Calculated properties

When La2MoWN6 (space group Pm) is calculated with WC (remark: doubtful: the cell and its end members may not have kept one structure), the energy of mixing from LaWN3 and LaMoN3 in the Pmc21 structure is 1.943 meV/atom.